Within DFT-HSE06, the fluorine-vacancy pair (F_O–V_Si) in low quartz (SiO2) (charge -2, spin 1/2, about C1 symmetry, nucleus: O with 2 Si at 1.61 to 1.65 Å, 2.64 Å from the atom with the most spin) (remark: HSE06, which gave the structure, may spread the hole too far) is found to have a net p-electron spin within the atom's projector augmented-wave sphere of 0.011 electrons.

Within DFT-HSE06, the aluminum-vacancy pair (Al_Hf–V_O) in m-HfO2 (charge 0, spin 1/2, on the O site with 3 Hf at a mean 2.08 Å, about C1 symmetry, nucleus: O with 1 Al at 1.84 Å and 2 Hf at 2.04 to 2.14 Å, 4.02 Å from the atom with the most spin) is found to have a net p-electron spin within the atom's projector augmented-wave sphere of 0.006 electrons.

Within DFT-HSE06, zinc replacing aluminum (Zn_Al) in alpha-Al2O3 (charge 0, spin 1/2, about C1 symmetry, nucleus: O with 3 Al at 1.83 to 1.92 Å and 1 Zn at 1.94 Å, 2.71 Å from the atom with the most spin) is found to have a net p-electron spin within the atom's projector augmented-wave sphere of 0.058 electrons.

Within DFT-HSE06, the boron-vacancy pair (B_Si–V_N) in beta-Si3N4 [P6_3/m, hexagonal] (charge -1, spin 1/2, on the N site with 3 Si at a mean 1.73 Å, about Cs symmetry, nucleus: N with 3 Si at 1.71 to 1.81 Å, 1.81 Å from the atom with the most spin, mean of 2 alike) (remark: this charge is never the stable one) is found to have a net p-electron spin within the atom's projector augmented-wave sphere of 0.004 electrons.

Titanium replacing gallium (Ti_Ga) in wurtzite GaN [P6_3mc, hexagonal] (charge 0, spin 1/2, about Cs symmetry, nucleus: N with 3 Ga at 1.93 to 1.96 Å and 1 Ti at 1.99 Å, 1.99 Å from the atom with the most spin) was studied in DFT-HSE06, where its net p-electron spin within the atom's projector augmented-wave sphere equals -0.009 electrons.